First-principles data

cubic perovskite calcium zirconate, lattice fixed to that of SrZrO3 by GW (G0W0 from PBEsol) → calculated smallest direct gap 5.211 eV
MnCdSe2 (Cm), ε_biax = +1.6% in the (010) plane by PBEsol0 → largest spin moment on one atom 4.439 μB
Pt2SnS2Te3Se, 2D form, +1.2% uniaxial strain along the shortest lattice vector by r2SCAN+rVV10 → calculated smallest direct gap 1.483 eV
PbSiCSn (P3m1) by optB88-vdW → density of states within about 0.2 eV of the Fermi level 0.461 states/eV per atom